DFT results

Within r2SCAN+rVV10, a single Mg atom adsorbed on Nb(110) is found to have a nearest-neighbour distance to Nb at the preferred adsorption site of 2.89 angstrom, a had at the global-minimum site (zero at the clean surface's outermost atom) of 2.33 angstrom and a size of the adatom's Hirshfeld spin moment at its lowest-energy binding site of 0.00 μB.